Computed values

1. Ba2CuAu6In (space group C2/m, No. 12): r2SCAN field gradient Vzz (Ba) 2.15 ×10²¹ V/m², field gradient's asymmetry (Ba) 0.32, quadrupole coupling size (Ba) 12.3 MHz, highest NQR line (Ba) 6.24 MHz, field gradient Vzz (Cu) -3.73 ×10²¹ V/m², field gradient's asymmetry (Cu) 0.57
2. Ni5O4(AsO4)2 (space group C2, No. 5): r2SCAN+U field gradient Vzz (As) 3.64 ×10²¹ V/m², field gradient's asymmetry (As) 0.81, quadrupole coupling size (As) 27.4 MHz, highest NQR line (As) 15.1 MHz
3. Ba2Ir5B4 (space group Fmmm, No. 69): r2SCAN field gradient Vzz (Ba) -19.1 ×10²¹ V/m², field gradient's asymmetry (Ba) 0.83, quadrupole coupling size (Ba) 109 MHz, highest NQR line (Ba) 60.4 MHz, field gradient Vzz (B) 0.66 ×10²¹ V/m², field gradient's asymmetry (B) 0.59
4. Sc2Au4Zn3 (space group C2/m): r2SCAN field gradient Vzz (Sc) 2.12 ×10²¹ V/m², field gradient's asymmetry (Sc) 0.43, quadrupole coupling size (Sc) 11.3 MHz, highest NQR line (Sc) 2.38 MHz